First-principles data

DFT-r2SCAN gives the ordered KGa₀.₅Al₀.₅Se₂ (1 1 0) surface (space group No. 121) an IP of 3.55 eV.
r²SCAN+U gives the (10-14) surface of Al3VO6 (space group R32) an IP of 4.82 eV.